First-principles data

[PET-OMat-S (machine-learned potential)] Zn₆S₅Te (R3, rhombohedral), P_S (site 3 of 3), 1 in 20: substitution energy = 1.54 eV
[SevenNet-l3i5 (machine-learned potential)] Hf6PtSn (Pm-3), Fe substituting for Pt, 1 in 4: substitution energy = 1.93 eV
[DFT (PBEsol)] Ag₃Te (Pm3̄m, cubic), Pb_Ag, 1 in 24 (remark: doubtful): substitution energy = 0.46 eV
[DFT (PBEsol)] TiPd₂ (I4/mmm, tetragonal), Hf_Ti, 1 in 9: substitution energy = -0.43 eV